| formula | space group | case | method | remark | result |
|---|---|---|---|---|---|
| pyrite-type PdN2 | Pa-3, No. 205 | sodium substituting for palladium (NaPd), 1 in 8 | hybrid DFT (HSE06) | - | computed widest gap near the Fermi level 0.880 eV; computed gap between filled and empty levels 0.000 eV |
| TiSe2 | - | S substituting for Se in a sheet, 1 in 24 | DFT (r2SCAN) | - | lattice constant a 3.549 Å; height between the outermost atoms 3.072 Å; mean distance from the doped site to its 3 nearest neighbours 2.417 Å; change in area per atom -0.326 % |
| YPd2Ge2 | I4/mmm | (100) surface, 8.4 Å film | DFT (r2SCAN) | - | density of states within about 0.2 eV of the Fermi level 0.550 states/eV per atom |
| NaHCl2 | C2/m, No. 12 | - | AFQMC | - | cohesive energy 2.838 eV/atom |
| LiSbF6 | R-3 | (10-10) surface, 4.5 Å film | hybrid DFT (HSE06) | - | ionization energy 8.2 eV |
| Ag2In2STe3 | C2, No. 5 | - | hybrid DFT (HSE06) | - | bulk modulus 42 GPa |
| Ca4RhAu3 | R-3m, No. 166 | - | MACE-MPA-0 (machine-learned potential) | - | elastic constant C44 20.11 GPa; Poisson's ratio (Hill average) 0.309; longitudinal speed of sound in a polycrystal 3.210 km/s; transverse speed of sound in a polycrystal 1.687 km/s; elastic Debye temperature 197.2 K |
| Fr4OCl2 | - | (100) thin film, about 14 Å thick (on the ordered crystal's own axes) | hybrid DFT (HSE06) | - | computed band gap 1.3 eV |
| SrSc2In3 | P4/mmm | (101) surface, 13.8 Å film | DFT (LDA) | - | density of states within about 0.2 eV of the Fermi level 0.810 states/eV per atom |
| ZrTiPd | P4/nmm, No. 129 | - | EAM (force field) | doubtful: it relaxed to a cell whose proportions differ from the given one's by over 8% | bulk modulus 132 GPa |
| Sr2SiGeS6 | Fm-3m | - | MS2 | - | density of states within about 0.4 eV of the Fermi level 0.473 states/eV per atom |
| Cd2HgSeTe2 | C2, No. 5 | phosphorus substituting for tellurium (PTe), 1 in 8 | DFT (r2SCAN) | - | lattice constant a 7.585 Å; lattice constant b 4.454 Å; lattice constant c 10.21 Å; mean distance from the doped site to its 4 nearest neighbours 2.543 Å; change in volume per atom -3.299 % |
| Sr3Ga2As4 | C2/m, No. 12 | cadmium substituting for gallium (CdGa), 1 in 6 | DFT (r2SCAN) | - | density of states within about 0.4 eV of the Fermi level 0.231 states/eV per atom |
| CrBr2 | P4_2/mnm, No. 136 | - | vdW-DF2 | - | net moment 1.3 μB/atom |
| Mg2Si2PAs3 | C2, No. 5 | germanium substituting for phosphorus (GeP), 1 in 4 | hybrid DFT (HSE06) | doubtful | computed widest gap near the Fermi level 0.899 eV |
| Pt3S2TeSe3 | - | sheet | DFT (r2SCAN) | - | computed band gap 1.1 eV |